DFT results

According to r2SCAN meta-GGA, an O atom (bonded to 1 In and 2 Ga; 2.58 Å from the defect) at an O vacancy with one H 2.3 Å away (charge -1; as H on metal; the missing O was bonded to 1 In, 2 Ga and 1 Zn; the metals nearest to the vacant site are Ga at 1.6 Å, In at 1.7 Å, Ga at 2.5 Å, Zn at 2.6 Å and In at 3.7 Å) in amorphous In-Ga-Zn oxide (In:Ga:Zn = 1:2:1) (remark: such values missed their lab check; a learned potential made the glass; metals trap two of the electrons, and in HSE06 such forms are almost never as stable as charge +1) has an oxygen-17 quadrupolar coupling C_Q of 5.59 MHz and a quadrupolar asymmetry parameter ηQ of 0.46.

According to LAK on r2SCAN geometries, an O atom (bonded to 2 In and 2 Ga; 3.29 Å from the defect) at interstitial H (charge -1; as H on metal; nearest metals In at 1.8 Å, In at 2.2 Å, Ga at 3.0 Å, Zn at 3.6 Å and In at 3.7 Å) in amorphous In-Ga-Zn-O (In:Ga:Zn = 3:2:1) (remark: such values missed their lab check; a learned potential made the glass; usually not the lowest form at this charge; includes a lasting rearrangement of the glass) has an oxygen-17 quadrupolar coupling C_Q of 3.12 MHz.

At the LAK on r2SCAN geometries level, an O atom (bonded to 1 In and 2 Ga at 1.83 to 2.00 Å) in amorphous In-Ga-Zn-O (In:Ga:Zn = 2:3:1) (pristine structure from quench run 4) (remark: such values missed their lab check; a learned potential made the glass) shows an oxygen-17 quadrupolar coupling C_Q of 5.62 MHz.

At the r2SCAN meta-GGA level, an O atom (bonded to 3 Ga; 2.68 Å from the defect) at an O vacancy (charge 0; the missing O was bonded to 3 Ga; nearest metals Ga at 1.4 Å, Ga at 1.6 Å, Ga at 2.3 Å, Ga at 3.1 Å and Ga at 3.6 Å) in amorphous Ga2O3 (remark: such values missed their lab check; a learned potential made the glass) shows an oxygen-17 quadrupolar coupling C_Q of 5.79 MHz and a quadrupolar asymmetry parameter ηQ of 0.46.

According to HSE06 on r2SCAN geometries, an O atom (bonded to 2 In and 1 Zn; 3.96 Å from the defect) at interstitial H (charge +1; as a hydroxyl; nearest metals Zn at 2.4 Å, Zn at 2.4 Å, Zn at 2.7 Å, In at 2.8 Å and Ga at 2.9 Å) in amorphous InGaZnO4 of low density (5.24 g/cm³) (remark: such values missed their lab check; a learned potential made the glass; includes a lasting rearrangement of the glass) has an oxygen-17 quadrupolar coupling C_Q of 3.78 MHz.

At the r2SCAN meta-GGA level, an O atom (bonded to 3 In and 1 Zn; 3.32 Å from the defect) at an O vacancy holding two H (charge +2; as one H on metal and a hydroxyl; the missing O was bonded to 2 Ga and 1 Zn; nearest metals Ga at 1.8 Å, Zn at 1.9 Å, Ga at 2.8 Å, Ga at 3.2 Å and In at 3.5 Å) in amorphous In-Ga-Zn-O (In:Ga:Zn = 10:1:1) (remark: such values missed their lab check; a learned potential made the glass) shows an oxygen-17 quadrupolar coupling C_Q of 2.59 MHz and a quadrupolar asymmetry parameter ηQ of 0.75.

At the HSE06 on r2SCAN geometries level, an O atom (bonded to 1 In and 3 Zn; 3.42 Å from the defect) at interstitial H (charge -1; as a hydroxyl; nearest metals Zn at 2.5 Å, Zn at 2.5 Å, In at 2.7 Å, Zn at 2.7 Å and Zn at 2.8 Å) in amorphous In-Ga-Zn oxide (In:Ga:Zn = 1:1:4) (remark: such values missed their lab check; a learned potential made the glass; metals trap two of the electrons, and in HSE06 such forms are almost never as stable as charge +1; includes a lasting rearrangement of the glass) shows an oxygen-17 quadrupolar coupling C_Q of -1.71 MHz.

At the r2SCAN meta-GGA level, an O atom (bonded to 2 In and 2 Zn; 2.83 Å from the defect) at interstitial H (charge -1; as H on metal; nearest metals Zn at 1.7 Å, Zn at 1.7 Å, Zn at 2.5 Å, Zn at 2.7 Å and In at 3.0 Å) in amorphous In-Ga-Zn-O (In:Ga:Zn = 2:1:3) (remark: such values missed their lab check; a learned potential made the glass; usually not the lowest form at this charge; includes a lasting rearrangement of the glass; the sign means little, as η is near 1) shows an oxygen-17 quadrupolar coupling C_Q of -2.44 MHz and a quadrupolar asymmetry parameter ηQ of 0.99.

At the HSE06 on r2SCAN geometries level, an O atom (bonded to 1 In, 1 Ga and 1 Zn; 3.89 Å from the defect) at interstitial H (charge -1; as a hydroxyl; nearest metals Ga at 2.4 Å, Ga at 2.5 Å, Ga at 2.6 Å, Ga at 3.0 Å and In at 3.1 Å) in amorphous In-Ga-Zn-O (In:Ga:Zn = 1:4:1) (remark: such values missed their lab check; a learned potential made the glass; metals trap two of the electrons, and in HSE06 such forms are almost never as stable as charge +1) shows an oxygen-17 quadrupolar coupling C_Q of 5.04 MHz.

At the LAK on r2SCAN geometries level, an O atom (bonded to 2 In and 2 Zn; 2.78 Å from the defect) at an O vacancy (charge 0; the missing O was bonded to 5 Zn; nearest metals Zn at 1.7 Å, Zn at 1.8 Å, Zn at 2.0 Å, Zn at 2.1 Å and Zn at 2.5 Å) in In-Zn-O in the amorphous phase (In:Zn at. ratio 1:2) (remark: such values missed their lab check; a learned potential made the glass; it may ionize in a larger cell) shows an oxygen-17 quadrupolar coupling C_Q of -1.44 MHz.

According to LAK on r2SCAN geometries, an O atom (bonded to 2 In and 2 Ga at 1.83 to 2.62 Å) in In-Ga-O in the amorphous phase (In:Ga at. ratio 1:2) (pristine structure from quench run 7) (remark: such values missed their lab check; a learned potential made the glass) has an oxygen-17 quadrupolar coupling C_Q of -3.23 MHz.

According to LAK on r2SCAN geometries, an O atom (bonded to 1 In and 2 Ga; 2.31 Å from the defect) at an O vacancy holding two H (charge 0; as two H on metals; the missing O was bonded to 1 In and 2 Ga; nearest metals Ga at 2.0 Å, In at 2.0 Å, Ga at 2.4 Å, Ga at 3.0 Å and Ga at 3.2 Å) in In-Ga-O in the amorphous phase (In:Ga at. ratio 1:5) (remark: such values missed their lab check; a learned potential made the glass) has an oxygen-17 quadrupolar coupling C_Q of 4.80 MHz.